Calculated properties

We ran PBE+D2 on trigonal ZrSeTe [P-3m1, trigonal] and found that its calculated band gap is 0.00 eV.